Calculated properties

Formula; Symmetry; Case; Functional; Remark; Substitution energy [eV]
W2Mo2S7Se; Cm, #8; vanadium on the W site (site 2 of 2), site fraction 1/4; r2SCAN+D3(BJ)-ATM; doubtful: it includes the strain energy of another functional's geometry; -0.23
TaWGe2Si2; Amm2, #38; point defect Ga(Ge) (next to 5 Si, 2 Ta and 3 W), site fraction 1/12; DFT-PBE; doubtful: it includes the strain energy of another functional's geometry; 0.04
Hf3Si3N8; R3, #146; point defect Ge(N) (next to 2 Si), site fraction 1/16; DFT-PBEsol; doubtful: it includes the strain energy of another functional's geometry; 4.80
SiGe5N8; Pm; S substituting for N (site 1 of 8), 1 in 16; DFT (LDA); doubtful: it includes the strain energy of another functional's geometry; 3.43
Ta2NbN3; P-6, #174; point defect Pb(Ta) (3-fold site), site fraction 1/12; DFT (LDA); doubtful: it includes the strain energy of another functional's geometry; 5.79
LiF2H; R-3m, #166; point defect S(F), site fraction 1/16; DFT-PBE; -; 6.40
In6PAs3Sb2; P3m1, #156; point defect Cd(In) (site 1 of 6), site fraction 1/18; PBE+D3(BJ); doubtful: it includes the strain energy of another functional's geometry; 0.52
HfTi3C2N2; Pm; V substituting for Ti (site 3 of 3), 1 in 12; DFT-PBE; -; 1.24